Relaxed structures from a DFT study of these cases:
- a 2-atom Mn cluster on Ta(110)
- a single Mn adatom on Ta(110)
- a 3-atom Mn cluster on Ta(110)
- a 4-atom Mn cluster on Ta(110)
- a 5-atom Mn cluster on Ta(110)
- a 6-atom Mn cluster on Ta(110)

They can include metastable forms and reference structures, such as a clean host or a free molecule. Learned potentials proposed many of the starting structures, and made any amorphous part.

A slab (MnTa96, net moment 2.8 μB), relaxed in r2SCAN+rVV10 with the first 48 atoms held:
97
Lattice="11.4114 -8.0691 0 7.6076 10.7588 0 0 0 25.5" pbc="T T F"
Ta 7.608 -5.379 2
Ta 10.46 -5.379 2
Ta 3.804 -2.69 2
Ta 6.657 -2.69 2
Ta 9.51 -2.69 2
Ta 12.362 -2.69 2
Ta 0 0 2
Ta 2.853 0 2
Ta 5.706 0 2
Ta 8.559 0 2
Ta 11.411 0 2
Ta 14.264 0 2
Ta 1.902 2.69 2
Ta 4.755 2.69 2
Ta 7.608 2.69 2
Ta 10.46 2.69 2
Ta 13.313 2.69 2
Ta 16.166 2.69 2
Ta 3.804 5.379 2
Ta 6.657 5.379 2
Ta 9.51 5.379 2
Ta 12.362 5.379 2
Ta 5.706 8.069 2
Ta 8.559 8.069 2
Ta 9.51 -6.724 4.329
Ta 5.706 -4.035 4.329
Ta 8.559 -4.035 4.329
Ta 11.411 -4.035 4.329
Ta 1.902 -1.345 4.329
Ta 4.755 -1.345 4.329
Ta 7.608 -1.345 4.329
Ta 10.46 -1.345 4.329
Ta 13.313 -1.345 4.329
Ta 0.951 1.345 4.329
Ta 3.804 1.345 4.329
Ta 6.657 1.345 4.329
Ta 9.51 1.345 4.329
Ta 12.362 1.345 4.329
Ta 15.215 1.345 4.329
Ta 2.853 4.035 4.329
Ta 5.706 4.035 4.329
Ta 8.559 4.035 4.329
Ta 11.411 4.035 4.329
Ta 14.264 4.035 4.329
Ta 4.755 6.724 4.329
Ta 7.608 6.724 4.329
Ta 10.46 6.724 4.329
Ta 6.657 9.414 4.329
Ta 10.469 -5.367 6.624
Ta 6.656 -2.691 6.647
Ta 9.508 -2.691 6.643
Ta 12.362 -2.69 6.64
Ta 2.852 0 6.647
Ta 5.705 -0.001 6.643
Ta 8.56 -0.001 6.638
Ta 11.412 0.002 6.643
Ta 14.255 -0.012 6.624
Ta 1.901 2.688 6.643
Ta 4.753 2.691 6.638
Ta 7.608 2.691 6.643
Ta 10.461 2.69 6.647
Ta 16.166 2.69 6.641
Ta 3.805 5.381 6.643
Ta 6.657 5.381 6.647
Ta 9.511 5.381 6.646
Ta 11.41 8.067 6.646
Ta 7.602 -5.377 6.654
Ta 0.004 -0.004 6.654
Ta 13.309 2.694 6.654
Ta 12.362 5.38 6.656
Ta 5.711 8.067 6.654
Ta 8.559 8.069 6.656
Ta 9.55 -6.668 8.86
Ta 5.694 -4.023 8.89
Ta 8.538 -4.02 8.898
Ta 11.412 -4.034 8.881
Ta 14.26 -4.032 8.872
Ta 1.917 -1.352 8.89
Ta 4.76 -1.338 8.87
Ta 7.617 -1.346 8.876
Ta 10.465 -1.348 8.872
Ta 13.313 -1.345 8.881
Ta 0.971 1.331 8.898
Ta 6.657 1.345 8.877
Ta 9.514 1.337 8.875
Ta 15.175 1.288 8.859
Ta 3.799 1.353 8.875
Ta 12.342 1.359 8.898
Ta 18.046 1.361 8.919
Ta 5.697 4.036 8.875
Ta 8.554 4.028 8.87
Ta 11.397 4.042 8.89
Ta 14.287 4.019 8.919
Ta 4.775 6.71 8.899
Ta 7.62 6.713 8.89
Ta 10.461 6.724 8.884
Mn 16.165 2.688 10.883

A slab (MnTa96, net moment 2.5 μB), relaxed in RPBE with the first 48 atoms held:
97
Lattice="11.5673 -8.1793 0 7.7115 10.9058 0 0 0 25.8483" pbc="T T F"
Ta 7.712 -5.453 2.027
Ta 10.603 -5.452 2.027
Ta 3.856 -2.727 2.027
Ta 6.748 -2.727 2.027
Ta 9.64 -2.727 2.027
Ta 12.531 -2.727 2.027
Ta 0 0 2.027
Ta 2.892 0 2.027
Ta 5.784 0 2.027
Ta 8.676 0 2.027
Ta 11.567 0 2.027
Ta 14.459 0 2.027
Ta 1.928 2.727 2.027
Ta 4.82 2.727 2.027
Ta 7.712 2.727 2.027
Ta 10.603 2.727 2.027
Ta 13.495 2.727 2.027
Ta 16.387 2.727 2.027
Ta 3.856 5.452 2.027
Ta 6.748 5.452 2.027
Ta 9.64 5.452 2.027
Ta 12.531 5.452 2.027
Ta 5.784 8.179 2.027
Ta 8.676 8.179 2.027
Ta 9.64 -6.816 4.388
Ta 5.784 -4.09 4.388
Ta 8.676 -4.09 4.388
Ta 11.567 -4.09 4.388
Ta 1.928 -1.363 4.388
Ta 4.82 -1.363 4.388
Ta 7.712 -1.363 4.388
Ta 10.603 -1.363 4.388
Ta 13.495 -1.363 4.388
Ta 0.964 1.363 4.388
Ta 3.856 1.363 4.388
Ta 6.748 1.363 4.388
Ta 9.64 1.363 4.388
Ta 12.531 1.363 4.388
Ta 15.423 1.363 4.388
Ta 2.892 4.09 4.388
Ta 5.784 4.09 4.388
Ta 8.676 4.09 4.388
Ta 11.567 4.09 4.388
Ta 14.459 4.09 4.388
Ta 4.82 6.816 4.388
Ta 7.712 6.816 4.388
Ta 10.603 6.816 4.388
Ta 6.748 9.542 4.388
Ta 10.612 -5.441 6.713
Ta 6.747 -2.728 6.738
Ta 9.638 -2.727 6.733
Ta 12.531 -2.726 6.731
Ta 2.89 -0.001 6.738
Ta 5.783 -0.001 6.733
Ta 8.677 -0.001 6.729
Ta 11.567 0.002 6.733
Ta 14.451 -0.012 6.713
Ta 1.928 2.725 6.732
Ta 4.819 2.727 6.729
Ta 7.712 2.727 6.734
Ta 10.605 2.728 6.738
Ta 13.494 2.73 6.748
Ta 16.387 2.726 6.723
Ta 3.857 5.453 6.733
Ta 6.748 5.455 6.738
Ta 9.641 5.455 6.737
Ta 12.533 5.452 6.748
Ta 15.419 5.452 6.747
Ta 5.788 8.18 6.747
Ta 8.674 8.18 6.748
Ta 11.566 8.177 6.737
Ta 7.713 10.902 6.747
Ta 9.679 -6.76 8.979
Ta 5.772 -4.082 8.998
Ta 8.654 -4.071 9.004
Ta 11.567 -4.089 8.989
Ta 14.456 -4.088 8.982
Ta 1.938 -1.371 8.998
Ta 4.824 -1.358 8.98
Ta 7.718 -1.363 8.985
Ta 10.606 -1.365 8.982
Ta 13.495 -1.363 8.989
Ta 0.989 1.349 9.004
Ta 15.384 1.308 8.979
Ta 3.854 1.37 8.985
Ta 6.748 1.363 8.987
Ta 9.641 1.356 8.986
Ta 12.507 1.378 9.004
Ta 18.285 1.385 9.042
Ta 5.777 4.089 8.985
Ta 8.672 4.084 8.98
Ta 11.557 4.097 8.998
Ta 14.49 4.068 9.042
Ta 4.841 6.797 9.003
Ta 7.722 6.809 8.998
Ta 10.603 6.816 8.995
Mn 16.388 2.728 10.936

A slab (MnTa96, net moment 2.4 μB), relaxed in PBEsol with the first 48 atoms held:
97
Lattice="11.3674 -8.038 0 7.5783 10.7173 0 0 0 25.4016" pbc="T T F"
Ta 7.579 -5.358 1.992
Ta 10.42 -5.358 1.992
Ta 3.789 -2.68 1.992
Ta 6.631 -2.68 1.992
Ta 9.473 -2.68 1.992
Ta 12.314 -2.68 1.992
Ta 0 0 1.992
Ta 2.842 0 1.992
Ta 5.684 0 1.992
Ta 8.526 0 1.992
Ta 11.367 0 1.992
Ta 14.209 0 1.992
Ta 1.895 2.68 1.992
Ta 4.737 2.68 1.992
Ta 7.579 2.68 1.992
Ta 10.42 2.68 1.992
Ta 13.262 2.68 1.992
Ta 16.104 2.68 1.992
Ta 3.789 5.358 1.992
Ta 6.631 5.358 1.992
Ta 9.473 5.358 1.992
Ta 12.314 5.358 1.992
Ta 5.684 8.038 1.992
Ta 8.526 8.038 1.992
Ta 9.473 -6.698 4.312
Ta 5.684 -4.019 4.312
Ta 8.526 -4.019 4.312
Ta 11.367 -4.019 4.312
Ta 1.895 -1.34 4.312
Ta 4.737 -1.34 4.312
Ta 7.579 -1.34 4.312
Ta 10.42 -1.34 4.312
Ta 13.262 -1.34 4.312
Ta 0.947 1.34 4.312
Ta 3.789 1.34 4.312
Ta 6.631 1.34 4.312
Ta 9.473 1.34 4.312
Ta 12.314 1.34 4.312
Ta 15.156 1.34 4.312
Ta 2.842 4.019 4.312
Ta 5.684 4.019 4.312
Ta 8.526 4.019 4.312
Ta 11.367 4.019 4.312
Ta 14.209 4.019 4.312
Ta 4.737 6.698 4.312
Ta 7.579 6.698 4.312
Ta 10.42 6.698 4.312
Ta 6.631 9.378 4.312
Ta 10.428 -5.348 6.597
Ta 6.63 -2.68 6.618
Ta 9.471 -2.681 6.613
Ta 12.315 -2.679 6.61
Ta 2.842 -0.001 6.618
Ta 5.683 -0.001 6.615
Ta 8.526 -0.001 6.61
Ta 11.368 0.002 6.614
Ta 14.202 -0.01 6.597
Ta 1.894 2.677 6.614
Ta 4.736 2.68 6.61
Ta 7.579 2.68 6.615
Ta 10.42 2.68 6.618
Ta 13.26 2.686 6.629
Ta 16.104 2.679 6.593
Ta 3.791 5.36 6.614
Ta 6.631 5.359 6.618
Ta 9.475 5.362 6.618
Ta 12.317 5.357 6.633
Ta 15.15 5.358 6.629
Ta 5.69 8.038 6.629
Ta 8.524 8.04 6.632
Ta 11.365 8.035 6.618
Ta 7.58 10.711 6.629
Ta 9.507 -6.65 8.822
Ta 5.673 -4.006 8.849
Ta 11.371 -4.015 8.838
Ta 14.206 -4.017 8.83
Ta 1.91 -1.346 8.849
Ta 4.739 -1.337 8.831
Ta 7.584 -1.339 8.836
Ta 10.423 -1.343 8.83
Ta 13.258 -1.344 8.838
Ta 3.788 1.346 8.836
Ta 6.631 1.339 8.836
Ta 9.474 1.333 8.836
Ta 15.122 1.291 8.821
Ta 5.678 4.018 8.836
Ta 8.523 4.016 8.831
Ta 11.352 4.024 8.848
Ta 7.589 6.686 8.849
Ta 10.42 6.699 8.845
Ta 8.501 -3.997 8.851
Ta 0.976 1.324 8.851
Ta 12.287 1.355 8.851
Ta 17.972 1.359 8.898
Ta 14.236 4.001 8.898
Ta 4.761 6.677 8.851
Mn 16.104 2.68 10.663

A slab (Mn2Ta96, net moment 6.1 μB), relaxed in r2SCAN+rVV10 with the first 48 atoms held:
98
Lattice="11.4114 -8.0691 0 7.6076 10.7588 0 0 0 25.5" pbc="T T F"
Ta 7.608 -5.379 2
Ta 10.46 -5.379 2
Ta 3.804 -2.69 2
Ta 6.657 -2.69 2
Ta 9.51 -2.69 2
Ta 12.362 -2.69 2
Ta 0 0 2
Ta 2.853 0 2
Ta 5.706 0 2
Ta 8.559 0 2
Ta 11.411 0 2
Ta 14.264 0 2
Ta 1.902 2.69 2
Ta 4.755 2.69 2
Ta 7.608 2.69 2
Ta 10.46 2.69 2
Ta 13.313 2.69 2
Ta 16.166 2.69 2
Ta 3.804 5.379 2
Ta 6.657 5.379 2
Ta 9.51 5.379 2
Ta 12.362 5.379 2
Ta 5.706 8.069 2
Ta 8.559 8.069 2
Ta 9.51 -6.724 4.329
Ta 5.706 -4.035 4.329
Ta 8.559 -4.035 4.329
Ta 11.411 -4.035 4.329
Ta 1.902 -1.345 4.329
Ta 4.755 -1.345 4.329
Ta 7.608 -1.345 4.329
Ta 10.46 -1.345 4.329
Ta 13.313 -1.345 4.329
Ta 0.951 1.345 4.329
Ta 3.804 1.345 4.329
Ta 6.657 1.345 4.329
Ta 9.51 1.345 4.329
Ta 12.362 1.345 4.329
Ta 15.215 1.345 4.329
Ta 2.853 4.035 4.329
Ta 5.706 4.035 4.329
Ta 8.559 4.035 4.329
Ta 11.411 4.035 4.329
Ta 14.264 4.035 4.329
Ta 4.755 6.724 4.329
Ta 7.608 6.724 4.329
Ta 10.46 6.724 4.329
Ta 6.657 9.414 4.329
Ta 10.466 -5.38 6.636
Ta 6.654 -2.687 6.636
Ta 9.496 -2.705 6.612
Ta 12.367 -2.701 6.642
Ta 0.003 -0.003 6.636
Ta 2.853 0.002 6.636
Ta 5.705 0.005 6.646
Ta 11.413 0.01 6.649
Ta 14.262 -0.01 6.649
Ta 1.906 2.692 6.646
Ta 4.757 2.696 6.648
Ta 13.309 2.701 6.642
Ta 16.18 2.705 6.612
Ta 9.507 5.374 6.649
Ta 12.358 5.378 6.646
Ta 15.21 5.38 6.636
Ta 8.56 8.065 6.646
Ta 11.412 8.067 6.636
Ta 8.556 0.005 6.652
Ta 7.611 2.691 6.659
Ta 10.457 2.689 6.664
Ta 3.808 5.38 6.664
Ta 6.654 5.378 6.659
Ta 5.709 8.064 6.652
Ta 10.384 -1.413 8.835
Ta 15.291 1.413 8.834
Ta 9.518 -6.719 8.874
Ta 12.354 -6.726 8.875
Ta 11.437 -4.066 8.901
Ta 5.715 -4.032 8.875
Ta 8.551 -4.04 8.874
Ta 4.758 -1.353 8.878
Ta 13.245 -1.398 8.94
Ta 1.899 -1.336 8.878
Ta 7.576 -1.33 8.899
Ta 16.14 -1.317 8.93
Ta 3.793 1.341 8.866
Ta 9.535 1.317 8.93
Ta 6.64 1.352 8.889
Ta 12.43 1.398 8.94
Ta 2.88 4.023 8.909
Ta 5.718 4.026 8.898
Ta 8.546 4.043 8.898
Ta 11.384 4.046 8.909
Ta 14.239 4.066 8.901
Ta 7.625 6.717 8.889
Ta 10.472 6.729 8.866
Ta 6.689 9.399 8.899
Mn 11.344 -0.078 10.886
Mn 14.331 0.079 10.886

A slab (Mn2Ta96, net moment 5.7 μB), relaxed in RPBE with the first 48 atoms held:
98
Lattice="11.5673 -8.1793 0 7.7115 10.9058 0 0 0 25.8483" pbc="T T F"
Ta 7.712 -5.453 2.027
Ta 10.603 -5.452 2.027
Ta 3.856 -2.727 2.027
Ta 6.748 -2.727 2.027
Ta 9.64 -2.727 2.027
Ta 12.531 -2.727 2.027
Ta 0 0 2.027
Ta 2.892 0 2.027
Ta 5.784 0 2.027
Ta 8.676 0 2.027
Ta 11.567 0 2.027
Ta 14.459 0 2.027
Ta 1.928 2.727 2.027
Ta 4.82 2.727 2.027
Ta 7.712 2.727 2.027
Ta 10.603 2.727 2.027
Ta 13.495 2.727 2.027
Ta 16.387 2.727 2.027
Ta 3.856 5.452 2.027
Ta 6.748 5.452 2.027
Ta 9.64 5.452 2.027
Ta 12.531 5.452 2.027
Ta 5.784 8.179 2.027
Ta 8.676 8.179 2.027
Ta 9.64 -6.816 4.388
Ta 5.784 -4.09 4.388
Ta 8.676 -4.09 4.388
Ta 11.567 -4.09 4.388
Ta 1.928 -1.363 4.388
Ta 4.82 -1.363 4.388
Ta 7.712 -1.363 4.388
Ta 10.603 -1.363 4.388
Ta 13.495 -1.363 4.388
Ta 0.964 1.363 4.388
Ta 3.856 1.363 4.388
Ta 6.748 1.363 4.388
Ta 9.64 1.363 4.388
Ta 12.531 1.363 4.388
Ta 15.423 1.363 4.388
Ta 2.892 4.09 4.388
Ta 5.784 4.09 4.388
Ta 8.676 4.09 4.388
Ta 11.567 4.09 4.388
Ta 14.459 4.09 4.388
Ta 4.82 6.816 4.388
Ta 7.712 6.816 4.388
Ta 10.603 6.816 4.388
Ta 6.748 9.542 4.388
Ta 10.608 -5.453 6.727
Ta 3.856 -2.728 6.727
Ta 6.746 -2.724 6.727
Ta 9.628 -2.741 6.703
Ta 12.534 -2.738 6.73
Ta 2.892 0.001 6.727
Ta 5.784 0.004 6.737
Ta 8.677 0.006 6.747
Ta 11.571 0.008 6.729
Ta 14.456 -0.007 6.729
Ta 1.933 2.728 6.736
Ta 4.823 2.731 6.741
Ta 7.716 2.727 6.749
Ta 13.493 2.738 6.73
Ta 16.398 2.74 6.703
Ta 9.636 5.448 6.741
Ta 6.743 5.452 6.749
Ta 12.527 5.451 6.736
Ta 15.418 5.453 6.727
Ta 5.782 8.173 6.747
Ta 8.675 8.176 6.738
Ta 7.713 10.903 6.727
Ta 10.601 2.725 6.758
Ta 3.858 5.454 6.758
Ta 9.647 -6.811 8.98
Ta 12.525 -6.818 8.984
Ta 5.789 -4.088 8.984
Ta 8.668 -4.095 8.981
Ta 11.59 -4.121 9.01
Ta 1.925 -1.355 8.988
Ta 4.823 -1.372 8.989
Ta 7.681 -1.352 9.007
Ta 10.537 -1.421 8.959
Ta 16.351 -1.336 9.049
Ta 9.675 1.336 9.049
Ta 3.848 1.355 8.977
Ta 6.738 1.37 8.996
Ta 15.49 1.42 8.96
Ta 2.917 4.07 9.015
Ta 5.795 4.087 9.007
Ta 8.664 4.092 9.007
Ta 11.543 4.109 9.015
Ta 14.438 4.121 9.009
Ta 7.721 6.808 8.996
Ta 10.61 6.825 8.977
Ta 6.777 9.531 9.007
Ta 13.43 -1.415 9.056
Ta 12.598 1.415 9.056
Mn 11.578 -0.095 10.951
Mn 14.45 0.095 10.952

A slab (Mn2Ta96, net moment 5.2 μB), relaxed in PBEsol with the first 48 atoms held:
98
Lattice="11.3674 -8.038 0 7.5783 10.7173 0 0 0 25.4016" pbc="T T F"
Ta 7.579 -5.358 1.992
Ta 10.42 -5.358 1.992
Ta 3.789 -2.68 1.992
Ta 6.631 -2.68 1.992
Ta 9.473 -2.68 1.992
Ta 12.314 -2.68 1.992
Ta 0 0 1.992
Ta 2.842 0 1.992
Ta 5.684 0 1.992
Ta 8.526 0 1.992
Ta 11.367 0 1.992
Ta 14.209 0 1.992
Ta 1.895 2.68 1.992
Ta 4.737 2.68 1.992
Ta 7.579 2.68 1.992
Ta 10.42 2.68 1.992
Ta 13.262 2.68 1.992
Ta 16.104 2.68 1.992
Ta 3.789 5.358 1.992
Ta 6.631 5.358 1.992
Ta 9.473 5.358 1.992
Ta 12.314 5.358 1.992
Ta 5.684 8.038 1.992
Ta 8.526 8.038 1.992
Ta 9.473 -6.698 4.312
Ta 5.684 -4.019 4.312
Ta 8.526 -4.019 4.312
Ta 11.367 -4.019 4.312
Ta 1.895 -1.34 4.312
Ta 4.737 -1.34 4.312
Ta 7.579 -1.34 4.312
Ta 10.42 -1.34 4.312
Ta 13.262 -1.34 4.312
Ta 0.947 1.34 4.312
Ta 3.789 1.34 4.312
Ta 6.631 1.34 4.312
Ta 9.473 1.34 4.312
Ta 12.314 1.34 4.312
Ta 15.156 1.34 4.312
Ta 2.842 4.019 4.312
Ta 5.684 4.019 4.312
Ta 8.526 4.019 4.312
Ta 11.367 4.019 4.312
Ta 14.209 4.019 4.312
Ta 4.737 6.698 4.312
Ta 7.579 6.698 4.312
Ta 10.42 6.698 4.312
Ta 6.631 9.378 4.312
Ta 10.425 -5.359 6.609
Ta 3.789 -2.68 6.608
Ta 6.631 -2.676 6.609
Ta 9.464 -2.693 6.589
Ta 12.317 -2.696 6.608
Ta 2.842 0.001 6.608
Ta 5.685 0.003 6.619
Ta 8.527 0.008 6.628
Ta 11.37 0.006 6.598
Ta 14.206 -0.005 6.597
Ta 1.9 2.679 6.617
Ta 4.742 2.683 6.623
Ta 7.585 2.68 6.635
Ta 10.417 2.678 6.645
Ta 13.26 2.696 6.608
Ta 16.113 2.693 6.589
Ta 3.792 5.361 6.644
Ta 6.624 5.358 6.635
Ta 9.468 5.355 6.623
Ta 12.309 5.359 6.617
Ta 15.152 5.359 6.609
Ta 5.683 8.03 6.628
Ta 8.524 8.035 6.619
Ta 7.578 10.714 6.609
Ta 9.48 -6.692 8.833
Ta 12.308 -6.701 8.834
Ta 5.69 -4.016 8.835
Ta 8.519 -4.026 8.833
Ta 10.358 -1.391 8.809
Ta 1.892 -1.331 8.839
Ta 4.739 -1.348 8.839
Ta 3.785 1.327 8.83
Ta 6.621 1.346 8.85
Ta 15.218 1.391 8.809
Ta 7.588 6.692 8.85
Ta 10.424 6.711 8.83
Ta 11.395 -4.055 8.858
Ta 13.214 -1.392 8.892
Ta 7.545 -1.322 8.855
Ta 16.079 -1.311 8.911
Ta 9.498 1.312 8.91
Ta 12.362 1.392 8.893
Ta 2.88 3.984 8.864
Ta 5.696 4.014 8.861
Ta 8.513 4.024 8.861
Ta 11.329 4.055 8.864
Ta 14.183 4.055 8.859
Ta 6.664 9.36 8.856
Mn 11.455 -0.139 10.662
Mn 14.12 0.141 10.661

A slab (Mn3Ta96, net moment 9.7 μB), relaxed in r2SCAN+rVV10 with the first 48 atoms held:
99
Lattice="11.4114 -8.0691 0 7.6076 10.7588 0 0 0 25.5" pbc="T T F"
Ta 7.608 -5.379 2
Ta 10.46 -5.379 2
Ta 3.804 -2.69 2
Ta 6.657 -2.69 2
Ta 9.51 -2.69 2
Ta 12.362 -2.69 2
Ta 0 0 2
Ta 2.853 0 2
Ta 5.706 0 2
Ta 8.559 0 2
Ta 11.411 0 2
Ta 14.264 0 2
Ta 1.902 2.69 2
Ta 4.755 2.69 2
Ta 7.608 2.69 2
Ta 10.46 2.69 2
Ta 13.313 2.69 2
Ta 16.166 2.69 2
Ta 3.804 5.379 2
Ta 6.657 5.379 2
Ta 9.51 5.379 2
Ta 12.362 5.379 2
Ta 5.706 8.069 2
Ta 8.559 8.069 2
Ta 9.51 -6.724 4.329
Ta 5.706 -4.035 4.329
Ta 8.559 -4.035 4.329
Ta 11.411 -4.035 4.329
Ta 1.902 -1.345 4.329
Ta 4.755 -1.345 4.329
Ta 7.608 -1.345 4.329
Ta 10.46 -1.345 4.329
Ta 13.313 -1.345 4.329
Ta 0.951 1.345 4.329
Ta 3.804 1.345 4.329
Ta 6.657 1.345 4.329
Ta 9.51 1.345 4.329
Ta 12.362 1.345 4.329
Ta 15.215 1.345 4.329
Ta 2.853 4.035 4.329
Ta 5.706 4.035 4.329
Ta 8.559 4.035 4.329
Ta 11.411 4.035 4.329
Ta 14.264 4.035 4.329
Ta 4.755 6.724 4.329
Ta 7.608 6.724 4.329
Ta 10.46 6.724 4.329
Ta 6.657 9.414 4.329
Ta 7.606 -5.359 6.631
Ta 10.476 -5.37 6.612
Ta 6.651 -2.688 6.64
Ta 9.504 -2.686 6.633
Ta 12.358 -2.707 6.612
Ta 2.854 -0.005 6.64
Ta 5.707 0 6.634
Ta 8.555 0.005 6.64
Ta 11.392 -0.005 6.632
Ta 14.266 -0.008 6.639
Ta 1.91 2.684 6.632
Ta 4.76 2.69 6.64
Ta 7.61 2.696 6.647
Ta 16.175 2.691 6.64
Ta 3.812 5.376 6.649
Ta 11.407 8.065 6.647
Ta 7.614 10.752 6.649
Ta 10.459 2.693 6.662
Ta 13.307 2.694 6.655
Ta 6.657 5.388 6.66
Ta 9.513 5.377 6.661
Ta 12.359 5.38 6.662
Ta 5.706 8.069 6.668
Ta 8.551 8.066 6.66
Ta 9.601 -6.665 8.849
Ta 13.287 -1.451 8.848
Ta 5.676 -4.005 8.913
Ta 8.54 -4 8.895
Ta 11.427 -4.045 8.874
Ta 1.913 -1.347 8.886
Ta 4.766 -1.338 8.87
Ta 7.613 -1.349 8.879
Ta 10.421 -1.339 8.896
Ta 16.145 -1.343 8.932
Ta 0.987 1.336 8.899
Ta 6.654 1.332 8.87
Ta 12.287 1.25 8.919
Ta 3.795 1.351 8.88
Ta 9.473 1.364 8.913
Ta 15.201 1.356 8.938
Ta 18.058 1.365 8.932
Ta 2.873 4.002 8.898
Ta 5.712 4.025 8.886
Ta 8.539 4.044 8.895
Ta 11.442 4.013 8.928
Ta 14.329 4.138 8.916
Ta 7.625 6.712 8.912
Ta 10.445 6.74 8.894
Mn 14.2 -0.017 10.923
Mn 13.281 2.717 10.871
Mn 16.149 2.765 10.925

A slab (Mn3Ta96, net moment 9.7 μB), relaxed in r2SCAN+rVV10 with the first 48 atoms held:
99
Lattice="11.4114 -8.0691 0 7.6076 10.7588 0 0 0 25.5" pbc="T T F"
Ta 7.608 -5.379 2
Ta 10.46 -5.379 2
Ta 3.804 -2.69 2
Ta 6.657 -2.69 2
Ta 9.51 -2.69 2
Ta 12.362 -2.69 2
Ta 0 0 2
Ta 2.853 0 2
Ta 5.706 0 2
Ta 8.559 0 2
Ta 11.411 0 2
Ta 14.264 0 2
Ta 1.902 2.69 2
Ta 4.755 2.69 2
Ta 7.608 2.69 2
Ta 10.46 2.69 2
Ta 13.313 2.69 2
Ta 16.166 2.69 2
Ta 3.804 5.379 2
Ta 6.657 5.379 2
Ta 9.51 5.379 2
Ta 12.362 5.379 2
Ta 5.706 8.069 2
Ta 8.559 8.069 2
Ta 9.51 -6.724 4.329
Ta 5.706 -4.035 4.329
Ta 8.559 -4.035 4.329
Ta 11.411 -4.035 4.329
Ta 1.902 -1.345 4.329
Ta 4.755 -1.345 4.329
Ta 7.608 -1.345 4.329
Ta 10.46 -1.345 4.329
Ta 13.313 -1.345 4.329
Ta 0.951 1.345 4.329
Ta 3.804 1.345 4.329
Ta 6.657 1.345 4.329
Ta 9.51 1.345 4.329
Ta 12.362 1.345 4.329
Ta 15.215 1.345 4.329
Ta 2.853 4.035 4.329
Ta 5.706 4.035 4.329
Ta 8.559 4.035 4.329
Ta 11.411 4.035 4.329
Ta 14.264 4.035 4.329
Ta 4.755 6.724 4.329
Ta 7.608 6.724 4.329
Ta 10.46 6.724 4.329
Ta 6.657 9.414 4.329
Ta 10.459 -5.359 6.631
Ta 6.652 -2.694 6.648
Ta 9.504 -2.688 6.641
Ta 12.357 -2.686 6.634
Ta 0.01 0.002 6.638
Ta 2.859 -0.006 6.649
Ta 5.707 -0.004 6.641
Ta 8.559 -0.001 6.634
Ta 11.408 0.004 6.641
Ta 14.245 -0.005 6.631
Ta 1.917 2.7 6.613
Ta 4.762 2.685 6.633
Ta 7.612 2.691 6.641
Ta 10.463 2.696 6.648
Ta 3.8 5.362 6.613
Ta 6.664 5.376 6.649
Ta 5.707 8.059 6.638
Ta 13.312 2.693 6.661
Ta 16.16 2.694 6.655
Ta 9.511 5.387 6.66
Ta 12.366 5.377 6.661
Ta 15.212 5.38 6.661
Ta 8.559 8.069 6.667
Ta 11.405 8.066 6.66
Ta 9.572 -6.623 8.917
Ta 5.691 -4.02 8.895
Ta 8.527 -4.007 8.913
Ta 11.393 -4.001 8.896
Ta 1.893 -1.325 8.932
Ta 4.767 -1.348 8.886
Ta 7.619 -1.338 8.871
Ta 10.467 -1.349 8.878
Ta 13.275 -1.338 8.896
Ta 3.838 1.336 8.899
Ta 9.507 1.332 8.871
Ta 15.14 1.251 8.917
Ta 1.04 1.402 8.851
Ta 6.647 1.352 8.88
Ta 12.326 1.365 8.913
Ta 18.054 1.355 8.929
Ta 2.869 4.024 8.876
Ta 5.726 4.006 8.899
Ta 8.565 4.024 8.886
Ta 11.393 4.044 8.895
Ta 14.296 4.012 8.926
Ta 4.73 6.622 8.851
Ta 7.586 6.727 8.932
Ta 10.479 6.711 8.912
Mn 11.402 -8.019 10.918
Mn 17.067 -0.009 10.919
Mn 16.146 2.703 10.874
